First-principles data

crystal; space group; system; method; remark; γ_surf [J/m²]
BiSb; R3m; (0001) surface; r²SCAN+rVV10; -; 0.37
Li5AgSb2; P-4m2; (101) surface plane; r2SCAN; -; 0.48
(C2H6)(CH4)(HCl)2(PBrF2); P-1; (20-1) surface plane; r²SCAN+rVV10; perhaps lowered by a distortion; 0.08
cubic BP; -; (110) surface plane; r2SCAN; -; 2.10
TiNb2Te; P4/nmm; (001) surface plane; r²SCAN+rVV10; -; 0.25
Sn4Bi; R-3m; (01-12) surface plane; r2SCAN; -; 0.42
BeB2S4; I-4; (103) surface; r2SCAN; may be polar; 0.55
Au3Sn2Sb; P63/mmc; (10-10) surface plane; r²SCAN+rVV10; -; 0.73
MnNi4Al2Ge; R-3m; (01-18) surface; r2SCAN; -; 1.47
Sr2ZnF2; I4/mmm; (101) surface plane; r2SCAN; -; 0.43
Sr2RhCd; Fm-3m; (331) surface; r2SCAN; -; 0.39
CrHfAsO6; P-31c; (10-12) surface; r²SCAN+U; -; 1.37